First-principles data

Al(N(CH3)2)2Cl adsorbed on Al-terminated Ni2Al3(10-11)
functional: rev-vdW-DF2
shortest adsorbate-surface Al-Al bond length: 2.54 Å
shortest N–Al bond length between adsorbate and surface: 2.03 Å
length of the Al–N bond in the adsorbed state: 2.00 Å
longest C-N bond length in the adsorbate: 1.49 Å
length of the Al–Cl bond in the adsorbed state: 2.18 Å